First-principles data

rev-vdW-DF2 gives the reaction Ru(C2H5)Cp(CO)2* → Ru(C2H5)Cp(CO)* + CO* on Ru(10-15) precovered with 4.1 C2H5 per nm² (1.69 nm² cell) (remark: this method missed its lab check on clean surfaces' barriers; any barrier to entering the layer is left out) a transition-state energy referenced to the vapour-phase reactant of -1.78 eV.
RPBE//rev-vdW-DF2 predicts that the loss of one F atom from adsorbed MoOF₄ to the Mo(110) surface, leaving MoOF₃* and F*, at an oxygen precoverage of 10.7 atoms per nm² (simulation cell of 1.12 nm² in the surface plane) (remark: the layer has a lower arrangement that the search missed; the layer rearranges into a higher form than its reference, and a lower one may exist) has a transition-state energy referenced to the vapour-phase reactant of 0.23 eV and a ΔEa,app (covered − clean), with gas-phase reference states of 1.87 eV.